DFT results

Ir(111) surface with a 1/4 ML (2×2) oxygen overlayer in fcc hollow sites, surface Ir atom (bonded to O and 9 Ir, and to Ru of the adsorbate; 1.2 Å below the adsorbate-free surface's top heavy atom) beside the adsorbed product of the step Ru(EtCp)2 → Ru(EtCp)* + EtCp*, coverage 0.98 per nm² by r2SCAN ΔSCF on r2SCAN+rVV10 geometries (remark: its lab check passed, but had no case like this; the product may have lower forms) → core-level Ir 4f7/2 binding energy (from the Fermi level, calibrated to one measured line) 60.95 eV, core-level Ir 4f7/2 binding-energy shift (relative to the substrate's own line) 0.14 eV, initial-state part of the Ir 4f7/2 shift (relative to the substrate's own line) 0.09 eV, final-state (screening) part of the Ir 4f7/2 shift (relative to the substrate's own line) 0.05 eV